crystal	system	functional	remark	log10 of the site-normalised net rate (s⁻¹) at 150 °C, parallel reactions not considered	log10 of the site-normalised net rate (s⁻¹) at 250 °C, parallel reactions not considered	log10 of the site-normalised net rate (s⁻¹) at 350 °C, parallel reactions not considered	log10 of the site-normalised net rate (s⁻¹) at 450 °C, parallel reactions not considered
amorphous HfO₂ surface bearing 6.7 OH groups per nm²	reaction Ru(chd)(CO)3 → Ru(chd)(CO)2* + CO (Ru(chd)(CO)3 = tricarbonyl(1,3-cyclohexadiene)ruthenium), 1.19 nm² supercell, gas pressure 10 Pa	transition-state theory on rev-vdW-DF2//r2SCAN+rVV10	this method missed its lab check on sticking probabilities; one patch of a glass that a learned potential made	-9.1	-7.6	-6.5	-5.7